Calculated properties

crystal	symmetry	case	theory	remark	result
monoclinic HfO2	P2_1/c, monoclinic	nickel dopant on a hafnium site, charge 0, spin 1, about C1 symmetry, nucleus: Ni with 6 O at 1.86 to 2.18 Å, part of the defect and with the most spin	PBEsol on HSE06 geometries	transition-metal guests' couplings missed their lab check; the ground state is unsure; not a gapped ground state in this method; the orbital term is left out, and may be large	dipolar hyperfine parameter T for ⁶¹Ni (A∥ = A_iso + 2T) -35.2 MHz
one F atom replacing one O atom in amorphous In-Ga-Zn oxide (In:Ga:Zn atomic ratio 2:1:3)	-	original O-site coordination: 1 Zn + 2 In at 1.89, 2.05 and 2.12 Å, respectively	DD-PBE0	a learned potential made the glass; not checked against measurements; one site in one model	reaction energy ΔE for V_O (charge 0) + ½F2 → filled site (charge +1) with EF at the conduction band minimum (negative if favourable) -4.57 eV; reaction energy ΔE for V_O (charge +2) + ½F2 → filled site (charge +1) with EF at the conduction band minimum (negative if favourable) -4.89 eV
InP:C (F-43m, N_C = 6.1×10²⁰ cm⁻³, 3.12% of In sites)	-	periodic array of neutral dopants, at the undoped r2SCAN+rVV10 lattice, site symmetry 3m, no spin-orbit coupling	r2SCAN meta-GGA	not checked against measurements; another form is close in energy, and other methods may prefer it	valence-band shift ΔEv relative to the undoped crystal, aligned at the host cores 0.029 eV; unfolded spectral weight of the valence band maximum 81 %; C-projected weight of the valence-band edge 2.4 %; exchange splitting of the valence band maximum (minority minus majority spin) -0.082 eV; energy shift of the bottom of the conduction band on doping, with the cores of the host atoms lined up -0.279 eV; CBM spectral weight 61 %
low-density a-InGaZnO4 (ρ = 5.24 g/cm³)	-	In atom (neighbours O at 2.06, 2.13, 2.13, 2.17 and 2.21 Å; nearest metal Zn at 2.91 Å; 6.48 Å from the defect) at an O vacancy holding one H (charge 0; as H on metal; the missing O was bonded to 1 In, 1 Ga and 1 Zn; nearest metals Zn at 1.9 Å, In at 2.3 Å, Ga at 3.2 Å, In at 3.7 Å and In at 3.8 Å)	HSE06 on r²SCAN geometries	not checked against measurements; a learned potential made the glass; it may ionize in a larger cell; this method's Ga and In couplings were 30 to 70% too small in two measured radicals; the isotropic part lacks core polarization; this form is never the stable one in HSE06	¹¹⁵In isotropic hyperfine coupling constant 510 MHz; principal hyperfine parameter Aii of ¹¹⁵In (smallest in magnitude) 509 MHz; ¹¹⁵In hyperfine interaction along the principal axis of second-strongest coupling 509 MHz; ¹¹⁵In hyperfine interaction along the principal axis of strongest coupling 512 MHz
TiN/Al0.67Sc0.33N/TiN stack in short circuit ((0001)-oriented wurtzite film, Ti-terminated (111) electrodes)	-	8 cation planes thick, ordered alloy with zigzag chains of the rarer cation, at +1% biaxial strain, rock-salt TiN strained to fit the film, abrupt single-domain model, at the interface that the polarization points away from	r²SCAN+rVV10	not checked against measurements	areal density of N(film)–Ti(electrode) contacts 24.8 per nm²; minimum distance between N in the film and Ti in the electrode 2.22 Å; average contact length d_avg from nitrogen in the film to titanium in the electrode 2.31 Å; areal density of Al(film)–Ti(electrode) contacts 14.2 per nm²; minimum distance between Al in the film and Ti in the electrode 2.62 Å; average contact length d_avg from aluminum in the film to titanium in the electrode 2.86 Å
clean cobalt (0001) versus OH-terminated amorphous SiO2 (4.1 OH/nm²)	-	initial uptake of HfCl4 after the inhibitor bis(dimethylamino)dimethylsilane (100 Pa; a full layer wherever it stays), precursor gas at 10 Pa	transition-state theory on r²SCAN+rVV10 (no better than guessing on published processes)	this method missed its lab check on sticking probabilities; first steps on ideal surfaces, not a film's selectivity; one patch of a glass that a learned potential made; the slab has a lower form; this approach missed its lab check on selectivity; uptake on Co(0001) may be too high; uptake on SiO2 is rough	log10 of the uptake selectivity for Co(0001) over SiO2 (ratio of rates) at 150 °C 0.0; log10 of the uptake selectivity for Co(0001) over SiO2 (ratio of rates) at 250 °C 0.2; log10 of the uptake selectivity for Co(0001) over SiO2 (ratio of rates) at 350 °C 0.7
As–Tc pair (neutral atoms, isolated)	-	ΔE = E_pair − ΣE_atom, lowest electronic state identified	scalar-relativistic r²SCAN	not checked against measurements	pair potential V(r) at r = 0.7 Å 653.5 eV; pair potential V(r) at r = 0.8 Å 398.8 eV; pair potential V(r) at r = 0.9 Å 252.1 eV
Mo	Im-3m	W on Mo's site	r²SCAN + defect scattering theory	spin-orbit coupling would change it	residual resistivity per atomic percent in the dilute limit 0.050 μΩ cm per at.%
Co(CO)3(NO) on hydroxylated α-quartz SiO2(0001) with 9.7 geminal (Q2) silanols per nm²	-	associative (non-dissociative) adsorption at 0.70 nm⁻²	rev-vdW-DF2//r²SCAN+rVV10	the same calculation in r2SCAN+rVV10 missed its lab check	Ead (negative values indicate attraction to the surface) -0.37 eV
gaseous hafnium tetraiodide (HfI4)	-	Hf atom (bonded to 4 I), isolated molecule	PBEsol ΔSCF on r²SCAN+rVV10 geometries	its lab check passed, but lacked some of these elements; less sure for a transition metal in a compound	shift in Hf 4f7/2 core ionisation energy relative to hafnium attached to 4 Cl in HfCl4 gas -0.93 eV
non-crystalline In-Ga oxide of metal composition In:Ga = 1:1	-	O atom (neighbours Ga at 1.89 Å (which has 5 O), In at 2.13 Å (5 O), In at 2.21 Å (6 O); 2.94 Å from the defect) at an O vacancy (charge +1; the missing O was bonded to 3 In and 1 Ga; nearest metals Ga at 1.8 Å, In at 2.3 Å, In at 2.6 Å, In at 2.7 Å and Ga at 3.6 Å)	LAK on r²SCAN geometries	not checked against measurements; a learned potential made the glass; this form is never the stable one in HSE06	isotropic ¹⁷O hyperfine constant a_iso -56.7 MHz; oxygen-17 principal hyperfine parameter A of smallest magnitude -46.3 MHz; intermediate-magnitude principal value of the ¹⁷O hyperfine tensor -47.0 MHz; largest-magnitude principal value of the ¹⁷O hyperfine tensor -76.7 MHz
SiMe4 adsorbed on bare W(110)	-	coverage 0.88 per nm², intact	vdW-DF2	the same calculation in r2SCAN+rVV10 missed its lab check	Ead (negative values indicate attraction to the surface) -0.35 eV